DFT results

Calculations on C6CoCu3N6 [P-31m] (lattice parameters set to CoAg3C6N6 values) with DFT (PBEsol) (remark: doubtful: two programs disagree under PBEsol) yield a mh* (harmonic average over directions) of 1.994 m₀. With DFT (r2SCAN), we obtain for C7GeSi6 [Imm2] a mh* (harmonic average over directions) of 0.498 m₀. With LAK, we obtain for Pb3ZrHf2O9 [Cm] (on the lattice of Pb3ZrTi2O9) a mh* (harmonic average over directions) of 0.560 m₀. Calculations on AlCdCsP2 [C2/m] with DFT (PBEsol) (remark: doubtful) yield a mh* (harmonic average over directions) of 0.680 m₀. Calculations on NbO10Ta3 [Cm] (-0.8% (001) biaxial strain) with vdW-DF-cx (remark: doubtful) yield a mh* (harmonic average over directions) of 2.126 m₀. Calculations on RuO4 (ruthenium(VIII) oxide) [C2/c] (-2% (100) biaxial strain) with r2SCAN+D3(BJ) (remark: doubtful) yield a mh* (harmonic average over directions) of 2.269 m₀. Calculations on Ge6SnSe8 [R-3] with rev-vdW-DF2 (remark: doubtful) yield a mh* (harmonic average over directions) of 1.359 m₀. Calculations on HgI (mercury(I) iodide) [I4/mmm] with rev-vdW-DF2 yield a mh* (harmonic average over directions) of 0.548 m₀.